| Formula | Symmetry | Functional | Theoretical band gap [eV] |
|---|---|---|---|
| tetragonal KCd<sub>2</sub>GaO<sub>4</sub> | I-42m, #121 | HSE06 | 2.4 |